When HfCl4 adsorbed on a full inhibitor layer of aniline (bound by aniline + NH2* → C6H6N* + NH3; 3.8 per nm²) on aminated monoclinic HfO2(001), with 3.8 bridging NH2 and 3.8 bridging OH per nm² (1.06 nm² cell) is calculated with transition-state theory on ωB97M-V//r2SCAN+rVV10 (remark: not checked against measurements; the slab has a lower form; with estimated vibrations), the Arrhenius activation energy of molecular desorption (250 °C) is 1.23 eV, the log10 of the rate constant of molecular desorption in s⁻¹ (150 °C) is 3.1, the log10 of the rate constant of molecular desorption in s⁻¹ (250 °C) is 5.9 and the log10 of the rate constant of molecular desorption in s⁻¹ (350 °C) is 7.8.
When bis(cyclopentadienyl)ruthenium adsorbed on amorphous SiO2 with 4.1 F per nm² (1.45 nm² cell) is calculated with transition-state theory on ωB97M-V//r2SCAN+rVV10 (remark: not checked against measurements; one patch of a glass that a learned potential made; the slab has a lower form), the Arrhenius activation energy of molecular desorption (250 °C) is 0.56 eV, the log10 of the rate constant of molecular desorption in s⁻¹ (150 °C) is 9.4, the log10 of the rate constant of molecular desorption in s⁻¹ (250 °C) is 10.7, the log10 of the rate constant of molecular desorption in s⁻¹ (350 °C) is 11.6 and the log10 of the rate constant of molecular desorption in s⁻¹ (450 °C) is 12.2.
When dimethylbis(methylcyclopentadienyl)hafnium adsorbed on clean TiN(100) (slab cell with a surface area of 1.78 nm²) is calculated with transition-state theory on rev-vdW-DF2//r2SCAN+rVV10 (remark: not checked against measurements), the Arrhenius activation energy of molecular desorption (250 °C) is 0.88 eV, the log10 of the rate constant of molecular desorption in s⁻¹ (150 °C) is 7.5, the log10 of the rate constant of molecular desorption in s⁻¹ (250 °C) is 9.6, the log10 of the rate constant of molecular desorption in s⁻¹ (350 °C) is 10.9 and the log10 of the rate constant of molecular desorption in s⁻¹ (450 °C) is 11.9.
We ran transition-state theory on r2SCAN+rVV10 on bis(acetylacetonato)dioxomolybdenum adsorbed on a full inhibitor layer of bis(dimethylamino)dimethylsilane (bound by SiMe2(NMe2)2 → SiC4H12N* + C2H6N*; 1.3 per nm²), less one molecule per cell, on clean tungsten (110) surface (slab cell with a surface area of 1.48 nm²) (remark: not checked against measurements; with estimated vibrations) and found that its Arrhenius activation energy of molecular desorption (250 °C) is 6.27 eV, its log10 of the prefactor of molecular desorption in s⁻¹ (250 °C) is 22.9, its log10 of the rate constant of molecular desorption in s⁻¹ (150 °C) is -51.9, its log10 of the rate constant of molecular desorption in s⁻¹ (250 °C) is -37.5 and its log10 of the rate constant of molecular desorption in s⁻¹ (350 °C) is -27.9.
We ran transition-state theory on rev-vdW-DF2//r2SCAN+rVV10 on bis(ethylcyclopentadienyl)ruthenium adsorbed on a full inhibitor layer of (dimethylamino)trimethylsilane (bound by SiMe3(NMe2) → SiC5H14N* + ½ H2; 2.2 per nm²), less one molecule per cell, on clean ruthenium (10-10) surface (slab cell with a surface area of 0.92 nm²) (remark: not checked against measurements; crowded by its periodic images; its electronic state is in doubt; r2SCAN+rVV10's magnetism here may be an artefact; with estimated vibrations) and found that its Arrhenius activation energy of molecular desorption (250 °C) is 1.03 eV, its log10 of the rate constant of molecular desorption in s⁻¹ (150 °C) is 5.9, its log10 of the rate constant of molecular desorption in s⁻¹ (250 °C) is 8.3 and its log10 of the rate constant of molecular desorption in s⁻¹ (350 °C) is 9.9.